| Compound | System | Theory | Remark | Result |
|---|---|---|---|---|
| In-Ga-Zn oxide (amorphous, 2:1:1 metal atomic ratio) | O atom (bonded to 2 In and 2 Zn; 3.29 Å from the defect) at interstitial H (charge +1; as a hydroxyl; nearest metals Zn at 2.6 Å, In at 2.6 Å, In at 2.6 Å, Zn at 3.0 Å and Ga at 3.0 Å) | LAK on r²SCAN geometries | such values missed their lab check; a learned potential made the glass | NQCC C_Q for ¹⁷O 1.62 MHz |
| K adatom on free-standing monolayer 2H-MoSe₂ | - | dielectric-dependent range-separated hybrid r²SCAN | a further charge may be stable | most stable charge state for E_F at midgap 1 e; largest stable q (signed) 1 e; minimum stable defect charge q_min 0.00 e |